Compound, Symmetry, Case, Functional, Remark, Result
hafnium germanate (HfGeO₄), No. 125, "(100) surface plane, 5.1-Å-thick slab", TASK, -, ionization potential 7.65 eV
In₄P₃As, No. 160, "(112̄0) surface plane, 6.3-Å-thick slab", r2SCAN+D4, -, ionization potential 5.35 eV
MgCdHgZnS₄, No. 82, -, PBEsol, -, electron effective mass 0.15 m_e
CdHg4ZnS6, Cm, -, SCAN+rVV10, doubtful: the gap is so narrow that the bands may be inverted, hole mass (harmonic mean over directions) 0.107 m_e